formula; case; functional; remark; result
a-InGaZnO4; Zn atom (bonded to 4 O at 1.91 to 2.05 Å), sample 8, generated by quenching, no defect introduced; DFT (r2SCAN); "such values missed their lab check; a learned potential made the glass"; "nuclear quadrupole coupling constant C_Q of ⁶⁷Zn 21.0 MHz; EFG tensor asymmetry 0.33"
bare NiSi(010), in the setting Pnma, whose b is the shortest axis; "Cl atom (in Cl2P; bonded to P, and to Ni of the surface) of reacted PCl3 (split into Cl2P (on Ni and Si) and Cl (on Si)), coverage 0.89 per nm²"; RPBE ΔSCF on r2SCAN+rVV10 geometries; "not checked against measurements; the thin slab distorts; the surface is metastable, as it has a lower form; other products may be lower"; ΔBE(Cl 2p3/2) vs. Cl bonded to P in PCl3(g) (adsorbate-free surface work function Φ added) -2.40 eV